Simulation summary

compound & space group & case & theory & remark & electronic density of states near the Fermi level (within about 0.2 eV) [states/eV per atom] \\
\hline
Sc2RuZn4 & P4/nmm & (100) surface, 13.4 Å film & HISS & - & 0.171 \\
monoclinic Ti₃Ni₂Si₄ & C2/m & - & r2SCAN+rVV10 & - & 0.451 \\
orthorhombic NbW₄Mo & Amm2 & (010) surface, 9.5 Å thick & DFT-PBEsol & doubtful: the cells may differ in a second way, such as a distortion that only some of them made, so their differences needn't come from the stated change & 0.820 \\
tetragonal Pt₄Pd₅Ge₄ & I4/m & (101) surface, 11.1 Å thick & HISS & - & 0.278 \\